{"formula": "Ir3Si2", "sg": "P-3m1", "xc": "r2SCAN", "shear modulus [GPa]": 115, "Young's modulus [GPa]": 301}
{"formula": "Al3Nb2Pd", "sg": "P63/mmc", "xc": "r2SCAN", "formation energy [eV/atom]": -0.64}
{"formula": "Cu3Si2Sr", "sg": "P6/mmm", "case": "(11-21) facet", "xc": "r2SCAN", "work function [eV]": 2.71}
{"formula": "FeCrTeO6", "sg": "P42nm", "xc": "r2SCAN+U", "density [g/cm³]": 5.76, "energy above competing phases [meV/atom]": 2}